{"compound": "hafnium titanium tantalum nitride HfTiTaN₃", "space_group": "P3̄m1", "system": "+1.5% equibiaxial strain in (0001)", "method": "LDA", "volume per atom [Å³/atom]": 10.3}
{"compound": "potassium lanthanum hafnium oxide KLaHf₂O₆", "space_group": "P4/mmm", "method": "PBEsol", "electron effective mass [m_0]": 0.55}
{"compound": "Bi₂LaO₄Cl", "space_group": "P4/mmm", "system": "constrained to the YBi₂O₄Cl lattice", "method": "PBEsol", "stiffness matrix element C13 [GPa]": 56.69, "stiffness matrix element C33 [GPa]": 130.2, "stiffness matrix element C44 [GPa]": 28.24, "Hill-averaged Poisson ratio": 0.316, "polycrystalline longitudinal sound velocity [km/s]": 4.365, "transverse sound velocity vt of the polycrystalline aggregate [km/s]": 2.262}
{"compound": "intermetallic Ti₂PtCu", "space_group": "P4/mmm", "method": "SCAN", "remark": "doubtful: it includes the strain energy of another functional's geometry", "formation energy [eV atom⁻¹]": -0.63}
{"compound": "SnSb2Te4", "space_group": "R-3m", "measured": "formation enthalpy -143.6 kJ/mol, or -0.2126 eV/atom (298 K, EMF measurements)", "method": "rev-vdW-DF2", "formation energy [eV atom⁻¹]": -0.18}
{"compound": "cobalt iridium palladium silicide Co₂IrPd₂Si₅", "space_group": "P4mm", "system": "6 GPa", "method": "AM05", "computed band gap [eV]": 0.00}
{"compound": "intermetallic Mn₂Fe₃Ni₇", "space_group": "Fmmm", "system": "+1% biaxial strain parallel to (001), zero out-of-plane strain", "method": "MEAM (force field)", "elastic strain energy [meV/atom]": 2.892, "direction-averaged in-plane stress σip (positive for tension) [GPa]": 3.945}
{"compound": "intermetallic VNi₅Co₄", "space_group": "P4/mmm", "method": "PBEsol", "electronic density of states near the Fermi level (within about 0.2 eV) [states/eV per atom]": 1.390, "spin polarisation near the Fermi level [%]": -69.97, "maximum site-projected spin moment [μB]": 1.736}